| Formula | Space group | Case | Method | Remark | Result |
|---|---|---|---|---|---|
| an extra Zn atom in amorphous Ni55W45 | - | relaxed from the largest voids, mean over sites | PBEsol on r²SCAN geometries | the same calculation in r2SCAN missed its lab check; a learned potential made the glass; other atoms move most in some hops; single hops understate the barrier to diffusion | barrier of the easiest single hop 2.08 eV |
| the gas-phase protolysis SiH(N(CH3)2)(OH)2 + H2O → Si(N(CH3)2)(OH)3 + H2 | - | - | CCSD(T)//ωB97X-D3(BJ) | - | reaction enthalpy at 298 K -108.5 kJ/mol |
| ionizing electron–TiCl4(NH3) collision producing TiCl4 + NH3⁺ + 2e in the gas phase | - | - | CCSD(T)//ωB97X-D3(BJ) | not checked against measurements; some of this molecule's thresholds have a large triples correction | thermochemical threshold energy at 0 K 10.80 eV |
| H-terminated Ge(110) (one H per surface Ge atom) | - | etch step (*Ge)Ge(OH)3 + H2O(g) + NH3(g) → *GeH + Ge(OH)4(g) + NH3(g) (H2O breaking the last Ge-Ge back bond, with NH3 as the proton's relay; once the site has reacted with 2 H2O), 1.36 nm² cell | r²SCAN+rVV10 | may include the relief of strain in an etched pit | change in the cell's outward dipole (after the step, with any gaseous product gone, from the surface before the step) -0.06 e Å |
| (-111)-oriented monoclinic HfO2 with a hydroxylated surface holding 2.3 terminal OH, 2.3 bridged OH and 2.3 H2O per square nanometre | - | Cl atom (bonded to Hf, and to Hf of the surface) of intact adsorbed HfCl4, coverage 0.76 per nm² | PBEsol ΔSCF on r²SCAN+rVV10 geometries | not checked against measurements; a bond of the surface opens | core-level Cl 2p3/2 binding-energy shift (relative to Cl bonded to Hf in gaseous HfCl4) -2.16 eV |
| α-cristobalite SiO2(101) with 4.9 single silanols per nm² | - | band of the bend of OH bonded to Si (mixed with the Si-O stretch of OH bonded to Si; the 3rd highest in wavenumber of 3 such; 2 modes per cell) at the reacting site after the step O-H* + Si(nPr)(OMe)3 → O-Si(OMe)3* + C3H8, 1.6 nm² cell | r²SCAN+rVV10 | such values missed their lab check in r2SCAN+rVV10; the product may have lower forms | harmonic wavenumber of the band's lowest mode 892 cm-1; harmonic wavenumber of the band's highest mode 923 cm-1; harmonic wavenumber (as seen by a field normal to the surface) 922 cm-1; harmonic wavenumber (as seen by a field parallel to the surface) 892 cm-1 |
| monoclinic zirconia | - | Mn_Zr center, charge 0, spin 3/2, about C1 symmetry, nucleus: O with 1 Mn at 1.84 Å and 2 Zr at 2.10 to 2.18 Å, 1.84 Å from the atom with the most spin | DD-PBE0 on HSE06 geometries | - | isotropic ¹⁷O hyperfine coupling a 0.67 MHz; axial ¹⁷O hyperfine coupling b (A∥ = a + 2b) 4.66 MHz; quadrupole coupling eQVzz/h of ¹⁷O -4.72 MHz; net spin on the atom (in its Voronoi cell) 0.023 electrons |
| SiC | P63mc | As on Si's site at the threading edge (a-type) dislocation, 4H polytype, Burgers vector 1/3⟨11-20⟩, line along [0001], glide plane (1-100), lowest core structure found, one defect per 10.1 Å of line | HSE06 on r²SCAN geometries | not checked against measurements | most stable charge state (at the core, Fermi level at mid-gap) 0.00 e; most stable charge state (in the bulk, Fermi level at mid-gap) 1 e; transition level above the bulk valence band (+1/0, at the core) 1.17 eV; transition level above the bulk valence band (0/-1, at the core) 1.57 eV |
| gaseous Zr(C13H14)(OMe)(Me) (C13H14 has SMILES CC(C)(c1ccc[cH-]1)c1ccc[cH-]1) | - | from the crystal with space group P21/c, 4 formula units per primitive cell | rev-vdW-DF2 | - | lowest harmonic wavenumber 13 cm-1 |
| rutile tin dioxide | - | Zn_Sn-Al_Sn associate, charge -2, spin 1/2, about Cs symmetry, nucleus: Sn with 6 O at 1.99 to 2.15 Å, 2.15 Å from the atom with the most spin | r²SCAN on HSE06 geometries | the isotropic part lacks core polarization | isotropic ¹¹⁹Sn hyperfine coupling a 167 MHz; axial ¹¹⁹Sn hyperfine coupling b (A∥ = a + 2b) 7.95 MHz |
| SiH2Cl2(ads) → SiH2Cl(ads) + Cl(ads) on Si-terminated PtSi(011), axes b < a < c, at an Si precoverage of 15.8 nm⁻² | - | 1.58 nm² cell | harmonic transition-state theory on r²SCAN+rVV10//rev-vdW-DF2 | the same calculation in rev-vdW-DF2 missed its lab check on clean surfaces' barriers; the surface itself rearranges; the layer rearranges into a lower form than its reference; the search may have missed a lower arrangement of the layer | log10 of the backward rate constant in s⁻¹ (300 °C, per site at unit coverages) -2.7 |
| Si(100)-(2×1), with one Cl on each dimer atom | - | etch step (*Si)SiCl3 + H2O(g) → *SiH + SiCl3(OH)(g) (H2O breaking the last Si-Si back bond; once the site has reacted with 2 Cl2), 1.18 nm² cell | HSE06-D3(BJ)//r²SCAN+rVV10 | includes the strain of a crowded layer; its k-points omit Γ, so the gap may be too wide; may include the relief of strain in an etched pit | theoretical gap of the thin slab with its surface states (after the step, with any gaseous product gone) 2.13 eV; highest occupied level of the slab (after the step, with any gaseous product gone, relative to vacuum) -6.54 eV; lowest unoccupied level of the slab (after the step, with any gaseous product gone, relative to vacuum) -4.40 eV |
| Si0.5Ge0.5(100)-(2×1), with one Cl on each dimer atom | - | etch step (*Ge)GeCl3 + *Ge-Cl → *Ge + *Ge + GeCl4(g) (GeCl4 leaving, with a neighbour's Cl; once the site has reacted with 2 Cl2), at a site where one Ge atom starts bonded to Cl at 2.17, Cl at 2.17, Cl at 2.18, Ge at 2.57 Å, 1.22 nm² cell | HSE06-D3(BJ)//r²SCAN+rVV10 | not checked against measurements; includes the strain of a crowded layer; one random arrangement of the alloy | reaction energy (to the adsorbed products, before desorption) -0.36 eV |
| a 5-atom Rh cluster on TiN(111), with a full layer of NH in the places of the next N | - | - | r²SCAN+rVV10 | an idealized termination; this method missed its lab check; reactions weren't searched for, so a lower one may exist | energy of a form that breaks surface bonds, relative to the lowest intact form -2.18 eV |
| near-interface Ga dangling bond (three N neighbours) with an extra H, Si3N4 on polar-face GaN | - | 0.6 Å into the GaN from interface 1, the Ga face, (0001), of GaN against Si3N4 | HISS | one site in one model; a lower structure may be missing; a form with H as a separate proton is probably lower; not checked against measurements | binding energy (positive if bound) relative to a free H atom (charge 0 before and after) 3.57 eV; binding energy (positive if bound) relative to a free H atom (Fermi level at the VBM of GaN) 0.45 eV |
| Cl on O's site in amorphous In-Ga-Zn oxide (In:Ga:Zn = 1:1:4) | - | mean over sites | HSE06 | a learned potential made the glass; not checked against measurements; the sites that gave a value needn't be typical | Fermi level, counted upwards from the conduction band minimum, at which the ion takes two electrons and parts into a neutral O vacancy and a distant ion (charge +1) 0.30 eV |
| isolated In adatom at the A step of stepped Pt(111) (square microfacet) | - | - | r²SCAN+rVV10 | the slab's magnetism may be an artefact | energy at the step's foot relative to the terrace -0.827 eV |
| [Ce(C2H6O7P2)(OH)(H2O)5]⁺ = [Ce(C2H5O7P2)(OH)(H2O)4] + H2O + H⁺ (aqueous) | - | ligand, in any protonation state: 1-hydroxyethane-1,1-diphosphonate | ωB97M-V/SMD//B3LYP-D4 with 12 explicit outer waters | this method missed its lab check; the method's mean absolute error on like measurements is 1.6 log units | pKa at 25 °C -1.3; standard Gibbs energy of reaction at 25 °C -7.4 kJ/mol |
| a single Cl adatom on Ag(100) | - | - | transition-state theory on r²SCAN+rVV10 | this method missed its lab check on barriers; only a scale, as the barrier is under 3 kT | rate per path of hopping in the easiest direction (400 °C) 8e+10 s⁻¹ |
| SiO2/Si0.75Ge0.25(110) strained to Si | - | Si dangling bond (backed by three Si, a centre of the Pb family) near the interface, 0.9 Å into the Si0.75Ge0.25 from interface 1, total charge 0, reaction: Si-H + H′2 → Si-H′ + HH′ | r²SCAN + transition-state theory with a kT/h prefactor | one path at one site in one model; the same calculation in HSE06 missed its lab check | log10 of the zero-point-corrected forward rate per second (at 125 °C) -20.0; log10 of the zero-point-corrected forward rate per second (at 400 °C) -6.3; log10 of the zero-point-corrected reverse rate per second (at 125 °C) -19.6; log10 of the zero-point-corrected reverse rate per second (at 400 °C) -6.1 |
| cubic ScAl | Pm-3m, no. 221 | V_Sc–B complex, B next to 4 Al and 3 Sc, including the vacancy's formation, B taken from B2H6 with release of H2, removed Sc referred to the pure element | RPBE on rescaled r²SCAN geometries | not checked against measurements; a site further from the vacancy may bind it more | solution energy (without zero-point energy) 2.52 eV; solution energy (with zero-point energy from r2SCAN) 2.16 eV |
| fluorinated bixbyite In2O3(111), with 3.4 F per nm² | - | ligand transfer F* + Zn(CH3)2 → CH3* + ZnF(CH3), which hands CH3 to a top In atom (originally bonded to 3 O and 3 F), 1.78 nm² cell | rev-vdW-DF2//r²SCAN+rVV10 | r2SCAN+rVV10 missed its lab check on barriers; a higher saddle may lie on the way; the barrier may be largely the molecule's release from another site | transition-state energy (relative to the separated reactants) 0.45 eV; reverse barrier (from the adsorbed products) 0.88 eV |
| Sr-doped monoclinic HfO2 (P21/c) with 3.12% of cation sites doped, charge-compensating O vacancies on 1.56% of O sites and uncompensated O vacancies on a further 1.56% | - | stress-free, one quasi-random Hf31SrO62 cell | PBEsol | not checked against measurements | theoretical band gap (counting any defect levels) 1.03 eV |
| amorphous multicomponent oxide with In, Ga and Zn cations in a mole ratio of 3:1:1 | - | O atom (bonded to 3 In; 3.13 Å from the defect) at an O vacancy (charge +2; the missing O was bonded to 3 In; nearest metals In at 2.2 Å, In at 2.5 Å, In at 3.1 Å, Ga at 3.5 Å and In at 3.5 Å) | r²SCAN | such values missed their lab check; a learned potential made the glass | quadrupole coupling C_Q of ¹⁷O 2.99 MHz; field-gradient asymmetry η 0.68 |
| a regular Si-Si bond with added H and F near the interface of nitrided SiO2 on Si(001) | - | 1.2 Å into the Si from interface 1 | r²SCAN | one site in one model; not checked against measurements | passivation reaction energy (negative if exothermic) exchanging atoms with H2 molecules and F2 molecules (Fermi level at mid-gap of Si) -3.96 eV; passivation reaction energy (negative if exothermic) from HF (Fermi level at mid-gap of Si) -1.14 eV |
| pristine (101) facet of anatase TiO2 | - | surface Ti atom (bonded to 5 O, and to I of the adsorbate; 0.8 Å below the adsorbate-free surface's top heavy atom; one of 3 alike) beside intact adsorbed HfI4, coverage 0.86 per nm² | PBEsol ΔSCF on r²SCAN+rVV10 geometries | its lab check passed, but had no case like this; less sure, as electrons probably drifted into a level that the hole pulls down; less sure for a transition metal in a compound | core-level Ti 2p3/2 binding-energy shift (relative to the substrate's own line) -0.35 eV |
| the second intermediate in the aqueous cleavage of the Ge-O bond of Ge(OH)3-OSiH3 (a cluster model of SiGe's oxide) by acid hydrolysis with H3O⁺ | - | 6 further explicit waters, etchant at 1 mol/L, associative path; at this point: adduct | ωB97M-V/SMD//B3LYP-D4 | - | Ge-O Wiberg bond order (bond to the leaving group) 0.40; intrinsic atomic orbital charge on the central Ge 1.75 e; intrinsic atomic orbital charge on the leaving O -0.84 e |
| amorphous multicomponent oxide with In, Ga and Zn cations in a mole ratio of 10:1:1 | - | In atom (neighbours O at 2.12, 2.17, 2.18, 2.21 and 2.39 Å; H at 1.82 Å; nearest metal Ga at 3.15 Å; 1.82 Å from the defect) at an O vacancy with one H 2.6 Å away (charge -1; as H on metal; the missing O was bonded to 3 In; the metals nearest to the vacant site are In at 1.9 Å, In at 2.2 Å, In at 2.3 Å, In at 2.9 Å and Zn at 3.2 Å) | LAK ΔSCF on r²SCAN geometries | not checked against measurements; a learned potential made the glass; it may ionize in a larger cell; metals trap two of the electrons, and in HSE06 such forms are almost never as stable as charge +1; without the cell's charged background, about 0.2 eV higher per unit of positive charge | core-level In 3d binding-energy shift (relative to its element's mean in the defect-free film) -0.37 eV |
| bare Ni(111) surface | - | ordered monolayer of the sulfonic acid C4H10O3S (R-SO3H → RSO3* + ½ H2, R = butyl) | optB88-vdW on rev-vdW-DF2 geometries | not checked against measurements; a small difference, which magnifies errors | reaction energy per added molecule (on going from 3.21 to 3.85 per nm², negative if favourable) -1.0 eV; reaction energy per added molecule (on going from 3.85 to 4.81 per nm², negative if favourable) -2.0 eV |
| the aqueous cleavage of the Si-O bond of Si(OSiH3)(OH)2-OH (a cluster model of SiO2) by water | - | 3 further explicit waters, in pure water, associative path | LC-ωPBE-D3(BJ)/SMD//B3LYP-D4 | this method missed its lab check | Gibbs energy barrier at 25 °C (largest rise from the reactants or any minimum reached first) 83.9 kJ/mol; log10 of the Eyring rate per bond in s⁻¹ (25 °C, in pure water) -1.9 |
| theta-alumina | - | V_O-Si_Al associate, charge 0, spin 1/2, on the Al site with 4 O at a mean 1.77 Å and the O site with 3 Al at a mean 1.79 Å, about C1 symmetry | DD-PBE0 on HSE06 geometries | - | net spin on all the Al atoms 0.54 electrons; net spin on all the O atoms 0.30 electrons; net spin on all the Si atoms 0.15 electrons |
| CH3CHCH2N(CH3)CH3* dissociation to CH3CHCHN(CH3)CH3* and H* on NiSi(010) with mixed Ni/Si termination (indexed with b < a < c) | - | - | rev-vdW-DF2 | a much lower path may exist | C-H distance in the transition state (breaking bond) 1.66 Å; magnitude of the transition state's imaginary frequency (rigid slab) 198 cm-1; net Bader charge on the adsorbate in the transition state -0.62 e; zero-point correction to the forward barrier -0.17 eV |